First-principles data

formula, symmetry, theory, net moment [μB per atom]
trigonal Mg2ZnP2, P-3m1, r2SCAN+rVV10, 0.00
tetragonal GeP2, P-421m, LDA, 0.00